Calculated properties

We ran r2SCAN+rVV10 on Cs2Sb3As3Te in P-1 and found that its net moment is 0.00 μB/atom.
We ran r2SCAN on ordered ZrCoGa$_{1.5}$Al$_{3.5}$ in Pma2 and found that its volume is 15.8 Å³/atom.